Calculated properties

m-hafnium dioxide, missing oxygen atom neighboring a fluorine-for-oxygen substitution (v_O–F_O), at O sites with 4 Hf neighbors (average 2.20 Å) and 3 Hf neighbors (average 2.08 Å), spin moment 1 μB in the 0 charge state and 0 μB in the -1 charge state / HISS (remark: such values missed their lab check) / E_abs for electron photoemission to the conduction band from q = -1 (vertical): 1.23 eV
beta-Si3N4 [P63/m], Re on Si's site, net spin 2 μB at charge -5 and 1 μB at charge -6 / r²SCAN (remark: an unsure charge correction; such energies were too low in their lab check) / E_abs for electron photoemission to the conduction band from q = -6 (vertical): 0.83 eV / Eem^vert (h⁺ capture, initial q = -6): 4.16 eV
beta-gallia [C2/m, #12], tellurium-for-oxygen substitution (Te_O), O site with 4 Ga ligands, mean bond length 2.01 Å, net spin moment 0 μB when the charge is +6 and 1 μB when it is +5, metastable geometry at charge +5 / HSE (remark: it has rearranged away from the named sites; the same atoms are lower as another defect; one charge is never the lowest (negative U); an unsure charge correction; such energies were too low in their lab check) / E_abs for electron photoemission to the conduction band from q = +5 (vertical): 4.20 eV
monoclinic zirconium oxide [P2_1/c, #14], silicon-for-zirconium substitution (Si_Zr), spin-polarized, total moment 1 μB at charge state -1 and 0 μB at charge state -2 / HSE (remark: such energies were too low in their lab check) / E_abs for electron photoemission to the conduction band from q = -2 (vertical): 1.62 eV
wurtzite gallium(III) nitride, missing gallium atom neighboring a boron-for-gallium substitution (v_Ga–B_Ga), spin-polarized, total moment 1 μB at charge state -2 and 0 μB at charge state -3 / r²SCAN (remark: such energies were too low in their lab check) / E_abs for electron photoemission to the conduction band from q = -3 (vertical): 0.95 eV / Eem^vert (h⁺ capture, initial q = -3): 1.42 eV
4H-SiC [P63mc], Mo on Si's site, on the quasi-cubic site of Si, net spin 2 μB at charge 0 and 3 μB at charge -1 / r²SCAN (remark: the spin is unsure; one charge would lose its carrier to a band; such energies were too low in their lab check) / E_abs for electron photoemission to the conduction band from q = -1 (vertical): 0.17 eV / Eem^vert (h⁺ capture, initial q = -1): 2.44 eV